First-principles data

harmonic transition-state theory on r2SCAN+rVV10//rev-vdW-DF2 gives SiCl4(ads) → SiCl3(ads) + Cl(ads) on Si-terminated tetragonal WSi2(112), CO-precovered at 9.6 nm⁻² (supercell area of 1.24 nm²) (remark: the same calculation in rev-vdW-DF2 missed its lab check on clean surfaces' barriers; the surface itself rearranges; the layer rearranges into a lower form than its reference; the layer has a lower arrangement that the search missed; the barrier may be too high, as the path starts above the reactants' lowest state; counts from the reactant's rearranged layer; the top may be too high, as its layer is in a higher form than the reactant's; the search may have missed a lower arrangement of the layer; may include a further rebuilding of the surface; the layer is metastable; the barrier may be too low, as DFT didn't follow the whole path; may be too fast, as any rise to the separated fragments isn't counted) a base-10 logarithm of the forward reaction rate constant in s⁻¹ at 200 °C of -8.1, a base-10 logarithm of the forward reaction rate constant in s⁻¹ at 300 °C of -4.4 and a base-10 logarithm of the forward reaction rate constant in s⁻¹ at 400 °C of -1.8.
harmonic transition-state theory on rev-vdW-DF2 gives the reaction TiCpCl2* → TiCpCl* + Cl* on Si/Ti-terminated C54-TiSi2(131) (axes a < b < c) (remark: this method missed its lab check on barriers) a base-10 logarithm of the forward reaction rate constant in s⁻¹ at 200 °C of 6.6, a base-10 logarithm of the forward reaction rate constant in s⁻¹ at 300 °C of 7.7, a base-10 logarithm of the forward reaction rate constant in s⁻¹ at 400 °C of 8.5 and a 300 °C reverse rate constant per site at unit coverages, log10(k/s⁻¹) of 4.9.
harmonic transition-state theory on rev-vdW-DF2 gives the reaction Zr(CH3)2Cp2* → Zr(CH2)(CH3)Cp2* + H* on Al-terminated D023-ZrAl3(110) (remark: this method missed its lab check on barriers; the barrier may be too low, as DFT didn't follow the whole path) a base-10 logarithm of the forward reaction rate constant in s⁻¹ at 200 °C of 4.4, a base-10 logarithm of the forward reaction rate constant in s⁻¹ at 300 °C of 5.9, a base-10 logarithm of the forward reaction rate constant in s⁻¹ at 400 °C of 7.0, a 300 °C reverse rate constant per site at unit coverages, log10(k/s⁻¹) of -0.8 and a log10 of the reaction probability per incident gas molecule at 300 °C of -6.2.
harmonic transition-state theory on r2SCAN+rVV10//rev-vdW-DF2 gives the step Si2H6* + Cl* → SiH3SiH2* + HCl* on Si-terminated CoSi2(111) at a pre-existing Cl coverage of 9.0 per nm² (supercell area of 1.12 nm²) (remark: the same calculation in rev-vdW-DF2 missed its lab check on clean surfaces' barriers; the surface itself rearranges; the layer rearranges into a higher form than its reference, and a lower one may exist; the barrier may be too high, as the path starts above the reactants' lowest state; may include a further rebuilding of the surface) a log10(k_f/s⁻¹) at 200 °C, per site at unit coverages of -11.5, a log10(k_f/s⁻¹) at 300 °C, per site at unit coverages of -7.5 and a log10(k_f/s⁻¹) at 400 °C, per site at unit coverages of -4.7.
harmonic transition-state theory on rev-vdW-DF2 gives the reaction Ir(MeCp)(cod)* + O* → Ir(cod)* + cyclo[C(CH3)(O)CHCHCHCH]* on Ir(111) precovered with 5.0 O per nm² (1.61 nm² cell, cod: 1,5-cyclooctadiene) (remark: this method missed its lab check on clean surfaces' barriers; the barrier may be too high, as the path starts above the reactants' lowest state; the path may rise further; only an estimate, as no saddle converged; may be too fast, as any rise to the separated fragments isn't counted) a log10(k_f/s⁻¹) at 200 °C, per site at unit coverages of -11.9, a log10(k_f/s⁻¹) at 300 °C, per site at unit coverages of -7.5 and a log10(k_f/s⁻¹) at 400 °C, per site at unit coverages of -4.5.
harmonic transition-state theory on RPBE//rev-vdW-DF2 predicts that the decomposition of surface-bound NH3 to surface-bound NH2 and H on Mo(321) with 1.2 coadsorbed C6H6 per nm² (supercell area of 1.67 nm²) has a base-10 logarithm of the forward reaction rate constant in s⁻¹ at 200 °C of 6.7, a base-10 logarithm of the forward reaction rate constant in s⁻¹ at 300 °C of 7.7, a base-10 logarithm of the forward reaction rate constant in s⁻¹ at 400 °C of 8.3 and a 300 °C reverse rate constant per site at unit coverages, log10(k/s⁻¹) of -4.4.
harmonic transition-state theory on rev-vdW-DF2 predicts that Al(N(CH3)2)3(ads) + CuCl(ads) → Al(N(CH3)2)3Cl(ads) + Cu(ads) on θ-CuAl2(101) with mixed Al/Cu termination (remark: this method missed its lab check on barriers; the surface itself rearranges) has a log10(k_f/s⁻¹) at 200 °C, per site at unit coverages of -0.9, a log10(k_f/s⁻¹) at 300 °C, per site at unit coverages of 1.3, a log10(k_f/s⁻¹) at 400 °C, per site at unit coverages of 2.9 and a 300 °C reverse rate constant per site at unit coverages, log10(k/s⁻¹) of 2.4.
harmonic transition-state theory on rev-vdW-DF2 gives the reaction Mo((CH3)3CN)2(N(CH3)2)2* → Mo((CH3)3CN)2(CH3NCH2)(N(CH3)2)* + H* on Si-terminated tetragonal MoSi2(112) precovered with 19.4 Mo per nm² (supercell area of 1.65 nm²) (remark: this method missed its lab check on clean surfaces' barriers; an adsorbed state may be short-lived; only an estimate, as no saddle converged; may be too fast, as any rise to the separated fragments isn't counted) a base-10 logarithm of the forward reaction rate constant in s⁻¹ at 200 °C of 11.2, a base-10 logarithm of the forward reaction rate constant in s⁻¹ at 300 °C of 11.6 and a base-10 logarithm of the forward reaction rate constant in s⁻¹ at 400 °C of 11.9.
harmonic transition-state theory on rev-vdW-DF2 predicts that RhH(CO)4_ads → RhH(CO)3_ads + CO_ads on the Rh(111) slab (areal density of preadsorbed CO = 7.9 nm⁻²) (supercell area of 1.01 nm²) (remark: this method missed its lab check on clean surfaces' barriers; a bond is so stretched that an adsorbate may be little more than its pieces; a ligand is bound by another atom than usual; a pose with a barely broken bond is lower; an adsorbed state may be short-lived; the saddle has no imaginary mode on a rigid slab; may be too fast, as any rise to the separated fragments isn't counted) has a base-10 logarithm of the forward reaction rate constant in s⁻¹ at 200 °C of 12.3, a base-10 logarithm of the forward reaction rate constant in s⁻¹ at 300 °C of 12.4 and a base-10 logarithm of the forward reaction rate constant in s⁻¹ at 400 °C of 12.4.
harmonic transition-state theory on optB88-vdW//rev-vdW-DF2 predicts that the reaction Ru(dmbd)(CO)3* + O* → Ru(CH3C(CH)C(CH2)CH3)(CO)3* + OH* on Ru(10-15) precovered with 5.9 O per nm² (1.69 nm² cell, dmbd: 2,3-dimethylbutadiene) (remark: the same calculation in rev-vdW-DF2 missed its lab check on clean surfaces' barriers; the layer rearranges into a higher form than its reference, and a lower one may exist; the search may have missed a lower arrangement of the layer; only an estimate, as no saddle converged; may be too fast, as any rise to the separated fragments isn't counted) has a log10(k_f/s⁻¹) at 200 °C, per site at unit coverages of -5.9, a log10(k_f/s⁻¹) at 300 °C, per site at unit coverages of -2.5 and a log10(k_f/s⁻¹) at 400 °C, per site at unit coverages of 0.0.
harmonic transition-state theory on RPBE//rev-vdW-DF2 predicts that the reaction Pt(MeCp)(CH3)3* + H* → Pt(CH3)3* + MeCpH* on Pt(111) (MeCpH: 1-methylcyclopentadiene) (remark: only an estimate, as no saddle converged) has a log10(k_f/s⁻¹) at 200 °C, per site at unit coverages of 2.6, a log10(k_f/s⁻¹) at 300 °C, per site at unit coverages of 4.5, a log10(k_f/s⁻¹) at 400 °C, per site at unit coverages of 5.8 and a 300 °C reverse rate constant per site at unit coverages, log10(k/s⁻¹) of -8.0.
harmonic transition-state theory on r2SCAN+rVV10//rev-vdW-DF2 gives the reaction Si2H6* → 2 SiH3* on Ni/Si-terminated NiSi(111) precovered with 6.9 Cl per nm² (supercell area of 1.16 nm²) (remark: the same calculation in rev-vdW-DF2 missed its lab check on clean surfaces' barriers; the surface itself rearranges; the layer rearranges into a higher form than its reference, and a lower one may exist; only an estimate, as no saddle converged) a base-10 logarithm of the forward reaction rate constant in s⁻¹ at 200 °C of 1.1, a base-10 logarithm of the forward reaction rate constant in s⁻¹ at 300 °C of 2.9, a base-10 logarithm of the forward reaction rate constant in s⁻¹ at 400 °C of 4.2, a 300 °C reverse rate constant per site at unit coverages, log10(k/s⁻¹) of -3.0 and a log10 of the reactive sticking coefficient at 300 °C, neglecting site blocking by the layer of -9.4.